First-principles data

Calculations on Na2MgMnF6 (P21/c) with r²SCAN+U yield a minimum optical vibrational frequency of 69 cm^-1.

With hybrid DFT (HSE06), we obtain for lanthanum(III) selenite (La2(SeO3)3) (Cc) an a-axis lattice thermal conductivity at 300 K (BTE, HSE06) of 0.96 W/(m·K), a κ_lat along the b axis at 300 K from the phonon Boltzmann equation in HSE06 of 1.14 W/(m·K), a lattice thermal conductivity along the c axis at 300 K (BTE, HSE06) of 1.20 W/(m·K), a Λ_50 at 300 K (phonon BTE, HSE06) of 12.5 nm, an average isotopically pure lattice thermal conductivity at 300 K (BTE, HSE06) of 1.09 W/(m·K) and a proportion of heat-carrying phonon scattering due to 4-phonon interactions at 300 K (Peierls-Boltzmann equation, HSE06 hybrid functional) of 13.5 %.

Experiment gives Al0.5Ga0.5As (alloy, F-43m) a thermal conductivity of 11 W/(m K) (alloy). With hybrid DFT (HSE06), we obtain for CuAu-ordered GaAlAs2 (P-4m2) (temperature: 300) a κ_ph at 300 K along the most thermally conductive direction, from the BTE at the HSE06 level of 44.93 W/(m·K), an average isotopically pure lattice thermal conductivity at 300 K (BTE, HSE06) of 43.82 W/(m·K), a proportion of heat-carrying phonon scattering due to 4-phonon interactions at 300 K (Peierls-Boltzmann equation, HSE06 hybrid functional) of 9.8 %, a Λ_50 at 300 K (phonon BTE, HSE06) of 261.8 nm, an a-axis lattice thermal conductivity at 300 K (BTE, HSE06) of 44.93 W/(m·K) and a κ_lat along the b axis at 300 K from the phonon Boltzmann equation in HSE06 of 44.93 W/(m·K).

Calculations on InSn4Sb7 (P3m1) with r²SCAN+rVV10 yield a plasma frequency anisotropy ω_p,mid/ω_p,max along the principal axes of 0.98, a solar absorptance α_s (flat surface) of 16 %, a visible light transmission (VLT) at 10 nm film thickness of 14 %, a −Re(ε)/Im(ε) at a wavelength of 633 nm of 1.40, a R at 633 nm of 83 % and a reflectivity difference ΔR between polarisations at λ = 633 nm of 2 points.

With DFT (r2SCAN), we obtain for LiAgGa2Se4(100) (I-4) a surface formation energy of 0.53 J/m2.

Calculations on tetragonal caesium azide with hybrid DFT (HSE06) yield a computed lowest direct bandgap of 5.49 eV.

Calculations on Bi2GaAsTe6 (P3m1) with r²SCAN+rVV10 yield a shear modulus of 17 GPa and a Young modulus of 42 GPa.

Calculations on KAl3SnBiSb3 (P3m1) with DFT (r2SCAN) yield a theoretical density of 4.58 g cm⁻³, an energy above the convex hull of competing phases of 57 meV per atom and a cohesive energy (E_coh) of 3.00 eV per atom.

Calculations on Ni3Ga2Al (P6/mmm) (spin-orbit: if heavy) with DFT (r2SCAN) yield a phonon-limited resistivity along the most conductive direction at 300 K of 2.82 micro-ohm cm, an electrical resistivity anisotropy ratio (max/min) of 9.22, a phonon contribution to the resistivity at 77 K from Ziman's formula with the r2SCAN functional and any spin-orbit coupling (SOC) correction of 0.96 micro-ohm cm, a temperature coefficient of the phonon-limited resistivity at 300 K (r2SCAN, with any spin-orbit correction) of 0.371 % per K, an electron Drude lifetime τ_D at T = 300 K from r2SCAN, with spin–orbit correction if any of 22.1 fs and a r2SCAN plasma energy including any spin-orbit correction of 5.65 eV.

Calculations on Ga3AsP2 (P63mc) with DFT (r2SCAN) yield a shear modulus of 54 GPa and a Young modulus of 133 GPa.

With DFT (r2SCAN), we obtain for LaNb3O8 (Amm2) a transparency bandwidth above the lowest plasmon energy of 2.00 eV, a hyperbolic bandwidth of 1.73 eV, a CIELAB chroma of 19, a CIELAB lightness of 50, a red–green coordinate a* of 17 and a b* (yellowness/blueness) of 8.

With DFT (r2SCAN), we obtain for GeAsP(010) (Pbam) an IP of 5.42 eV.